r²SCAN gives ordered SrMg₀.₅Zn₀.₅Au (Ibam) an imaginary part of the interband dielectric function at 0.5 eV of 70, an imaginary part of the interband dielectric function at 0.75 eV of 24, an imaginary part of the interband dielectric function at 1 eV of 12, an imaginary part of the interband dielectric function at 1.25 eV of 14, an imaginary part of the interband dielectric function at 1.5 eV of 19 and an imaginary part of the interband dielectric function at 2 eV of 13.

HSE predicts that C₂₄H₂₄BN (I4̄2m) has a calculated minimum direct band gap of 4.86 eV and a calculated band gap with SOC of 4.80 eV.